First-principles data

Calculations on gaseous [(InH3)2]⁻ (doublet, rearranged, anion of: indium trihydride dimer) with ωB97X-D3(BJ) yield a Hirshfeld (stockholder) charge of each In atom of 0.09 e, a Hirshfeld (stockholder) charge of each H atom of -0.20 e, a Hirshfeld spin density on each indium atom of 0.39 and a Hirshfeld spin density on each hydrogen atom of 0.04.